Simulation summary

hydroxylated monoclinic HfO2(-111), with 2.3 terminal OH and 2.3 bridging OH per nm², surface Hf atom (bonded to 6 O, and to N of the adsorbate; 1.8 Å below the adsorbate-free surface's top heavy atom) beside intact adsorbed HNMe2, coverage 0.76 per nm² by PBEsol ΔSCF on r²SCAN+rVV10 geometries (remark: its lab check passed, but had no case like this; its calibration, in a metal, may not carry over; less sure for a transition metal in a compound) => Hf 4f7/2 XPS binding energy referred to the vacuum level of the surface before adsorption and calibrated to a single measured peak 21.09 eV